Q: What does rev-vdW-DF2 give for the reaction Rh(CH2CHCH2)(CO)2* → Rh(CH2CHCH)(CO)2* + H* on Rh(211) precovered with 7.5 O per nm² (1.07 nm² cell) (remark: this method missed its lab check on clean surfaces' barriers; the layer rearranges into a higher form than its reference, and a lower one may exist)?
A: The activation barrier from the adsorbed reactant is 0.58 eV and the energy of the transition state relative to the gas-phase reactant is -1.87 eV.

Q: What does rev-vdW-DF2 give for the surface reaction CH<sub>3</sub>CH(CH<sub>3</sub>)OH(ads) → CH<sub>3</sub>CH(CH<sub>3</sub>)O(ads) + H(ads) on Cp-covered Ir(111) (1.9 Cp nm⁻²) (1.61 nm² cell) (remark: this method missed its lab check on clean surfaces' barriers; the layer has a lower arrangement that the search missed)?
A: The activation barrier from the adsorbed reactant is 0.59 eV.

Task: estimate the rev-vdW-DF2 result for the surface reaction CH<sub>2</sub>NH<sub>2</sub>_ads → CH<sub>2</sub>NH_ads + H_ads on RuAl(110), Al/Ru termination (remark: this method missed its lab check).
Answer: activation barrier from the adsorbed reactant 0.99 eV

Task: estimate the RPBE//rev-vdW-DF2 result for the reaction Cu(P(CH3)3)(acac)* → Cu(CH3C(O)CHC(CH2)O)(P(CH3)3)* + H* on Al/Cu-terminated θ-CuAl2(101) (acac: acetylacetonate) (remark: only an estimate, as no saddle converged).
Answer: activation barrier from the adsorbed reactant 1.07 eV and energy of the transition state relative to the gas-phase reactant 0.18 eV

Task: estimate the rev-vdW-DF2 result for the surface reaction CH<sub>3</sub>C(CH<sub>2</sub>)NCCHN_ads → CH<sub>3</sub>C(CH)NCCHN_ads + H_ads on CoSi<sub>2</sub>(110), Co/Si termination (remark: this method missed its lab check).
Answer: activation barrier from the adsorbed reactant 0.33 eV

Task: estimate the r²SCAN+rVV10//rev-vdW-DF2 result for the reaction BH<sub>3</sub>* → BH<sub>2</sub>* + H* on Ru(0001) precovered with 1.3 hfac per nm² (1.59 nm² cell, hfac: hexafluoroacetylacetonate) (remark: the same calculation in rev-vdW-DF2 missed its lab check on clean surfaces' barriers).
Answer: activation barrier from the adsorbed reactant 0.29 eV and reverse activation barrier from the separately adsorbed products 0.22 eV

Q: What does r²SCAN+rVV10//rev-vdW-DF2 give for the reaction cyclo[CH<sub>2</sub>CH<sub>2</sub>CH<sub>2</sub>CHCH]* → cyclo[CH<sub>2</sub>CH<sub>2</sub>CHCHCH]* + H* on Al-terminated NiAl(100) (remark: the same calculation in rev-vdW-DF2 missed its lab check)?
A: The activation barrier from the adsorbed reactant is 0.90 eV and the energy of the transition state relative to the gas-phase reactant is -1.03 eV.

Q: What does optB88-vdW//rev-vdW-DF2 give for the TiSi<sub>2</sub>(131) surface step CH<sub>3</sub>CH(CH<sub>3</sub>)O(ad) → CH<sub>3</sub>C(CH<sub>3</sub>)O(ad) + H(ad) (Strukturbericht C54, Si/Ti-terminated, cell edges a < b < c) (remark: the same calculation in rev-vdW-DF2 missed its lab check)?
A: The activation barrier from the adsorbed reactant is 1.14 eV.

Q: What does optB88-vdW//rev-vdW-DF2 give for the surface reaction N<sub>2</sub>H<sub>4</sub>(ads) → 2 NH<sub>2</sub>(ads) on Mo(321) with 2.4 preadsorbed Cp ligands per nm² (1.67 nm² cell) (remark: the same calculation in rev-vdW-DF2 missed its lab check on clean surfaces' barriers; the layer has a lower arrangement that the search missed)?
A: The activation barrier from the adsorbed reactant is 0.32 eV.